DFT results

1. Y3Ge4(001) on top of SrIn2P2(0001): r2SCAN+rVV10 with HSE06 band edges (remark: this method failed a lab check: a barrier's change between two metals on one substrate) n-type Schottky barrier height 0.569 eV, p-type Schottky barrier height 0.433 eV
2. Tl(0001) coating on SiO2(110) (rutile structure): r2SCAN+rVV10 with HSE06 band edges n-type Schottky barrier height 3.21 eV
3. Pnma Ni2Si(001) on Pna21 CdP2(100): r2SCAN+rVV10 with HSE06 band edges (remark: this method failed a lab check: a barrier's change between two metals on one substrate) n-type Schottky barrier height 1.11 eV, p-type Schottky barrier height 1.01 eV
4. Fm-3m Au(111) on P-3m1 Sm2O2S(0001): r2SCAN+rVV10 with HSE06 band edges (remark: this method failed a lab check: a barrier's change between two metals on one substrate; 4f levels left out) n-type Schottky barrier height 2.16 eV, p-type Schottky barrier height 1.77 eV
5. Nd(0001) on top of CaZn2As2(0001): r2SCAN+rVV10 with HSE06 band edges (remark: this method failed a lab check: a barrier's change between two metals on one substrate; 4f levels left out) n-type Schottky barrier height 0.749 eV, p-type Schottky barrier height 0.464 eV
6. Na(110) on Sr-ended SrHfO3(010) (orthorhombic perovskite structure): r2SCAN+rVV10 with HSE06 band edges n-type Schottky barrier height 1.86 eV
7. CaAg(001) on top of CaF2(111): r2SCAN+rVV10 with HSE06 band edges (remark: this method failed a lab check: a barrier's change between two metals on one substrate) n-type Schottky barrier height 2.05 eV, p-type Schottky barrier height 7.44 eV
8. Ru4Si3(001) on top of cubic GeTe(100): r2SCAN+rVV10 with HSE06 band edges (remark: this method failed a lab check: a barrier's change between two metals on one substrate) n-type Schottky barrier height 0.437 eV, p-type Schottky barrier height -0.155 eV
9. GaAs(001)/Mo interface: r2SCAN with HSE06 band edges (remark: this method failed a lab check: a barrier's change between two contacts on one III–V crystal; this method failed a lab check: a barrier's change between two nitrides or other such compounds on Si or Ge) n-type Schottky barrier height 0.719 eV, p-type Schottky barrier height 0.507 eV; vs experimental value: Mo on GaAs: Schottky barrier for electrons = 1.04 eV (300 K, n-type, highest reported value), Schottky barrier for holes = 0.575 eV (p++ heavily doped)
10. CdSe(10-10)/PtGe2 interface: r2SCAN with HSE06 band edges (remark: this method failed a lab check: a barrier's change between two contacts on one III–V crystal; this method failed a lab check: a barrier's change between two nitrides or other such compounds on Si or Ge) n-type Schottky barrier height 0.0357 eV, p-type Schottky barrier height 1.38 eV
11. WC(11-20) on top of SrCO3(001), coincidence cell 3: r2SCAN+rVV10 with HSE06 band edges (remark: this method failed a lab check: a barrier's change between two metals on one substrate) n-type Schottky barrier height 1.21 eV, p-type Schottky barrier height 5.20 eV
12. LaMg2(110) on top of CdZnTe2(112) [zincblende (110)]: r2SCAN+rVV10 with HSE06 band edges (remark: this method failed a lab check: a barrier's change between two metals on one substrate) n-type Schottky barrier height 0.366 eV, p-type Schottky barrier height 1.16 eV
13. Pm-3m NdZn(110) on I-42d AgInS2(101): r2SCAN+rVV10 with HSE06 band edges (remark: this method failed a lab check: a barrier's change between two metals on one substrate; 4f levels left out) n-type Schottky barrier height -0.00414 eV, p-type Schottky barrier height 1.46 eV
14. VNi3(101) on top of AlAs(110), coincidence cell 2: r2SCAN+rVV10 with HSE06 band edges (remark: this method failed a lab check: a barrier's change between two metals on one substrate) n-type Schottky barrier height 0.836 eV, p-type Schottky barrier height 1.14 eV
15. Fm-3m NbN(100) on C2/m As2Te3(001): r2SCAN+rVV10 with HSE06 band edges (remark: this method failed a lab check: a barrier's change between two metals on one substrate) n-type Schottky barrier height 0.243 eV, p-type Schottky barrier height 0.422 eV
16. VSe2/ML GaSe: r2SCAN+rVV10 with HSE06 band edges (remark: this method failed a lab check: a barrier's change between two contacts, against spectra) n-type Schottky barrier height 1.74 eV, p-type Schottky barrier height 1.25 eV
17. CoSn(10-10) on top of AgGaSe2(110): r2SCAN+rVV10 with HSE06 band edges (remark: this method failed a lab check: a barrier's change between two metals on one substrate) n-type Schottky barrier height 0.353 eV, p-type Schottky barrier height 1.04 eV
18. Pd(110) on top of TbPO4(100): r2SCAN+rVV10 with HSE06 band edges (remark: this method failed a lab check: a barrier's change between two metals on one substrate; 4f levels left out) n-type Schottky barrier height 4.04 eV, p-type Schottky barrier height 3.87 eV
19. CdSe(0001)/W interface: r2SCAN with HSE06 band edges (remark: this method failed a lab check: a barrier's change between two contacts on one III–V crystal; this method failed a lab check: a barrier's change between two nitrides or other such compounds on Si or Ge) n-type Schottky barrier height -0.602 eV, p-type Schottky barrier height 2.02 eV
20. Ta(100) on top of TbN(100): r2SCAN+rVV10 with HSE06 band edges (remark: this method failed a lab check: a barrier's change between two metals on one substrate; 4f levels left out) n-type Schottky barrier height -0.296 eV, p-type Schottky barrier height 1.03 eV
21. V3B2(100) on top of Nd2O2Te(103): r2SCAN+rVV10 with HSE06 band edges (remark: this method failed a lab check: a barrier's change between two metals on one substrate; 4f levels left out) n-type Schottky barrier height 0.671 eV, p-type Schottky barrier height 1.50 eV
22. AlSb(110)/PtSi interface: r2SCAN with HSE06 band edges (remark: this method failed a lab check: a barrier's change between two contacts on one III–V crystal; this method failed a lab check: a barrier's change between two nitrides or other such compounds on Si or Ge) n-type Schottky barrier height 0.948 eV, p-type Schottky barrier height 0.623 eV
23. Fm-3m Pd(100) on Cmcm CsCuO(110): r2SCAN+rVV10 with HSE06 band edges (remark: this method failed a lab check: a barrier's change between two metals on one substrate) n-type Schottky barrier height 1.56 eV, p-type Schottky barrier height 0.626 eV
24. Fe3C(110) on top of RbLaS2(10-14): r2SCAN+rVV10 with HSE06 band edges (remark: this method failed a lab check: a barrier's change between two metals on one substrate) n-type Schottky barrier height 0.901 eV, p-type Schottky barrier height 2.53 eV
25. monolayer WS2 on NiAl(110): r2SCAN+rVV10 with HSE06 band edges (remark: this method failed a lab check: a barrier's change between two contacts, against spectra) n-type Schottky barrier height 0.707 eV, p-type Schottky barrier height 1.36 eV
26. Ag(111) coating on SrF2(111) (fluorite structure): r2SCAN+rVV10 with HSE06 band edges n-type Schottky barrier height 3.48 eV
27. Ir3Si4(100) on top of hexagonal CdS(10-10): r2SCAN+rVV10 with HSE06 band edges (remark: this method failed a lab check: a barrier's change between two metals on one substrate) n-type Schottky barrier height 0.490 eV, p-type Schottky barrier height 1.70 eV
28. Ta(110) on top of InPS4(100): r2SCAN+rVV10 with HSE06 band edges (remark: this method failed a lab check: a barrier's change between two metals on one substrate) n-type Schottky barrier height 1.55 eV, p-type Schottky barrier height 1.92 eV
29. Fm-3m CoSi2(111) on P63/mmc Al5C3N(0001): r2SCAN+rVV10 with HSE06 band edges (remark: this method failed a lab check: a barrier's change between two metals on one substrate) n-type Schottky barrier height 0.897 eV, p-type Schottky barrier height 1.40 eV
30. Fm-3m LaBi(100) on Pbcn CaB2O4(101): r2SCAN+rVV10 with HSE06 band edges (remark: this method failed a lab check: a barrier's change between two metals on one substrate) n-type Schottky barrier height 2.48 eV, p-type Schottky barrier height 4.74 eV
31. Zn(0001) on top of KN3(100): r2SCAN+rVV10 with HSE06 band edges (remark: this method failed a lab check: a barrier's change between two metals on one substrate) n-type Schottky barrier height 2.58 eV, p-type Schottky barrier height 2.94 eV
32. Fm-3m Ag(111) on P-3m1 Nd2O2S(0001): r2SCAN+rVV10 with HSE06 band edges (remark: this method failed a lab check: a barrier's change between two metals on one substrate; 4f levels left out) n-type Schottky barrier height 1.70 eV, p-type Schottky barrier height 2.19 eV